Task: estimate the HSE06 result for AlGaMgS2SeTe (P1, #1) (+0.8% (001) biaxial strain).
Answer: calculated electronic band gap 2.95 eV

Task: estimate the LDA result for As5BGa4 (I-4, #82).
Answer: calculated electronic band gap 0.87 eV

Q: What does HSE06 give for NiTe5 (Cmmm, #65) (pressurized to 1.5 GPa)?
A: The calculated electronic band gap is 0.00 eV.

Q: What does WC give for Ag3KRb2Sb2 (R-3m, #166)?
A: The calculated electronic band gap is 1.29 eV.

Task: estimate the HSE06 result for A15 trivanadium silicide (Pm-3n, #223) ([111] axis strained uniaxially by +0.8%).
Answer: calculated electronic band gap 0.00 eV
As measured, unstrained V3Si (Pm-3n) has a band gap of 0 eV (a metal, no gap).

Q: What does HSE06 give for Pt2S2SeSn2Te5 (Cm, #8)?
A: The calculated electronic band gap is 0.00 eV.

Task: estimate the GW (G₀W₀@r2SCAN) result for FH2K2Na (Cm, #8) (+1.2% (001) biaxial strain).
Answer: calculated electronic band gap 6.09 eV

Q: What does PBEsol give for GaMgSrZn2 (Imm2, #44)?
A: The calculated electronic band gap is 0.00 eV.

Q: What does HSE06 give for As4Ga2SiZn (I-42m, #121) (+2% (100) biaxial strain)?
A: The calculated electronic band gap is 1.34 eV.

Task: estimate the LDA result for B7AlN4P4 (P3m1).
Answer: calculated electronic band gap 0.00 eV

Q: What does r2SCANh give for TlBiS2 (R-3m) (at 2 GPa)?
A: The calculated electronic band gap is 0.92 eV.
As measured, TlBiS2 (R-3m) at ambient pressure has a band gap of 0.4 eV.

Task: estimate the HSE06 result for Pb2SnSrTe4 (P2/m, #10) (with the lattice vectors of CaPb2SnTe4).
Answer: calculated electronic band gap 0.89 eV

Task: estimate the r2SCAN result for HgS2Zn (Pna21, #33).
Answer: calculated electronic band gap 1.08 eV

Q: What does r2SCAN give for Cu3Ni2Zr (Cmmm, #65)?
A: The calculated electronic band gap is 0.00 eV.

Q: What does WC give for I4Li2Sr (C2/m, #12) (with the lattice vectors of Li2CaI4)?
A: The calculated electronic band gap is 3.62 eV.

Task: estimate the rSCAN result for Al3Ta2 (P4/m, #83).
Answer: calculated electronic band gap 0.00 eV

Q: What does HSE06 give for AlCa2NbO6 (I4/m, #87)?
A: The calculated electronic band gap is 4.96 eV.

Task: estimate the HISS result for Mg4ZnS2Se3 (Imm2) (+0.75% biaxial strain in the (001) plane).
Answer: calculated electronic band gap 4.08 eV

Q: What does AM05 give for Ag3Te4V (P-43m, #215)?
A: The calculated electronic band gap is 0.42 eV.

Q: What does HSE06 give for vanadium monoselenide (P63/mmc, #194) (remark: not the ground state; doubtful)?
A: The calculated electronic band gap is 1.27 eV.

Task: estimate the DD-RSH-CAM+SOC result for Br2F2KRb (Cmcm, #63).
Answer: calculated electronic band gap 5.49 eV

Q: What does PBEsol give for Au3Si (I4/mcm, #140)?
A: The calculated electronic band gap is 0.00 eV.

Q: What does MVS give for GaN2Sc (R-3m, #166)?
A: The calculated electronic band gap is 1.92 eV.

Task: estimate the BLYP result for AlBN2 (P-4m2, #115) (-0.75% (110) biaxial strain).
Answer: calculated electronic band gap 3.31 eV